Simulation summary

When a neutral Si-on-Pt antisite (Si(Pt)) (site 2 of 3) in Ca2MgPt4Si3 (P-4m2, No. 115) (30-atom supercell, elemental reference states) is calculated with r²SCAN+rVV10 (remark: doubtful: it includes the strain energy of another functional's geometry), the defect formation energy is 1.71 eV.
When a neutral Ti-on-Hf antisite (Ti(Hf)) in Hf3Ti4TaN8 (R-3m, No. 166) (32-atom supercell, elemental reference states) is calculated with HSE (remark: doubtful: it includes the strain energy of another functional's geometry), the defect formation energy is -0.16 eV.
We ran r²SCAN on neutral interstitial He (He(i)) in TlCu2InCl6 (R-3, No. 148) (40-atom supercell, elemental reference states) and found that its defect formation energy is 0.07 eV.
We ran PET-MAD-S 1.6 (machine-learned potential) on a neutral P-on-Cu antisite (P(Cu)) (7-fold site) in La2Cu6P3 (P31m, No. 157) (33-atom supercell, elemental reference states) and found that its defect formation energy is 0.71 eV.
When a neutral Ti-on-Pt antisite (Ti(Pt)) in Ti2PtSi2 (P4/mbm, No. 127) (30-atom supercell, elemental reference states) is calculated with GGA-PBEsol, the defect formation energy is 1.36 eV.
When a neutral Al vacancy (next to 1 N) in Ga4Al3N3P4 (Cm) (42-atom cell, from the pure elements) is calculated with BEEF-vdW (remark: doubtful: it includes the strain energy of another functional's geometry), the defect formation energy is 3.31 eV.
When a neutral Hf-on-Sc antisite (Hf(Sc)) in ScHfMo4 (F-43m, No. 216) (24-atom supercell, elemental reference states) is calculated with r²SCAN-L (remark: doubtful: it includes the strain energy of another functional's geometry), the defect formation energy is -0.53 eV.
When a neutral O vacancy (site 1 of 2) in NiCr2TiO6 (R3) (40-atom cell, from the pure elements) is calculated with r²SCAN, the defect formation energy is 5.63 eV.
When a neutral vacancy on the S sublattice (V(S)) (next to 3 S and 4 Zr) in HfZr2S6 (P-3m1, No. 164) (36-atom supercell, elemental reference states) is calculated with r²SCAN, the defect formation energy is -0.26 eV.
When a neutral S vacancy (site 1 of 3) in TaW3S3Se5 (Pm) (24-atom cell, from the pure elements) is calculated with HSE06+D3(BJ) (remark: doubtful: it includes the strain energy of another functional's geometry), the defect formation energy is 3.87 eV.
When a neutral Pd-on-Sc antisite (Pd(Sc)) (8-fold site) in Sc4PdGa3 (P4/mmm, No. 123) (32-atom supercell, elemental reference states) is calculated with SevenNet-0 (machine-learned potential) (remark: doubtful: it relaxed to a cell whose proportions differ from the given one's by over 8%), the defect formation energy is -0.22 eV.
When a neutral vacancy on the Fe sublattice (V(Fe)) in FeSb2O6 (P4_2/mnm, No. 136) (36-atom supercell, elemental reference states) is calculated with r²SCAN+rVV10 (remark: doubtful: it includes the strain energy of another functional's geometry), the defect formation energy is 2.87 eV.
We ran r²SCAN+D3(BJ) on a neutral vacancy on the Cu sublattice (V(Cu)) (site 2 of 2) in Ti4AgCu3Al4 (Amm2, No. 38) (36-atom supercell, elemental reference states) and found that its defect formation energy is 1.73 eV.
We ran GGA-PBEsol on a neutral Au vacancy (site 2 of 3) in Zr4Au3In (P4/mmm) (32-atom cell, from the pure elements) and found that its defect formation energy is 2.77 eV.
We ran DFT-LDA on a neutral P-on-Al antisite (P(Al)) (site 2 of 3) in Al6P5Sb (C2, No. 5) (36-atom supercell, elemental reference states) (remark: doubtful: it includes the strain energy of another functional's geometry) and found that its defect formation energy is 2.56 eV.
When a neutral Pt-on-Cu antisite (Pt(Cu)) in BaPtCu (P-6m2, No. 187) (24-atom supercell, elemental reference states) is calculated with PET-OMAD-S (machine-learned potential), the defect formation energy is -0.55 eV.